Simulation summary

Q: What does MACE-MPA-0 (machine-learned potential) give for CuNi3Sn2 (Immm) (remark: without LO-TO splitting)?
A: The maximum zone-center phonon frequency (no LO-TO splitting) is 211 1/cm.

Q: What does DFT-PBE give for Na4SbVAs4 (I222) (remark: without LO-TO splitting)?
A: The maximum zone-center phonon frequency (no LO-TO splitting) is 331 1/cm.

Task: estimate the SevenNet-0 (machine-learned potential) result for TiSiC2 (P63mc) (remark: without LO-TO splitting).
Answer: maximum zone-center phonon frequency (no LO-TO splitting) 742 1/cm

Q: What does PET-OMat-S (machine-learned potential) give for HgSnN2 (P3m1) (remark: without LO-TO splitting)?
A: The maximum zone-center phonon frequency (no LO-TO splitting) is 589 1/cm.

Q: What does PET-OMat-S (machine-learned potential) give for Hf3ZrN4 (C2/m) (remark: without LO-TO splitting)?
A: The maximum zone-center phonon frequency (no LO-TO splitting) is 504 1/cm.

Q: What does MACE-MPA-0 (machine-learned potential) give for AgCuNiSn (Pmn2_1) (remark: without LO-TO splitting)?
A: The maximum zone-center phonon frequency (no LO-TO splitting) is 183 1/cm.

Q: What does DFT-PBEsol give for ordered MgSn0.5Si0.5N2 (I-4) (remark: without LO-TO splitting)?
A: The maximum zone-center phonon frequency (no LO-TO splitting) is 767 1/cm.

Q: What does PET-OMat-S (machine-learned potential) give for HfMoC (P3m1) (remark: without LO-TO splitting)?
A: The maximum zone-center phonon frequency (no LO-TO splitting) is 615 1/cm.